Calculated properties

HSE06 hybrid DFT predicts that CsAlTe2 in Immm (at 2 GPa) has a longest distance from Cs to its first shell of neighbours of 3.896 Å and a change in volume of -15.23 %.

HSE06 hybrid DFT gives Cs4Ag2PAs in Amm2 (ε_biax = -0.8% in the (100) plane) a longest distance from Cs to its first shell of neighbours of 4.410 Å and a strain normal to the (100) plane of 0.841 %.

HSE06 hybrid DFT predicts that CsO2Cl in Cmcm (ε_biax = +1.5% in the (100) plane) has a longest distance from Cs to its first shell of neighbours of 3.395 Å and a strain normal to the (100) plane of -1.266 %.

HSE06 hybrid DFT gives Cs2Rh2NiS4 in Cmme (ε_biax = -1.6% in the (001) plane) a longest distance from Cs to its first shell of neighbours of 4.141 Å.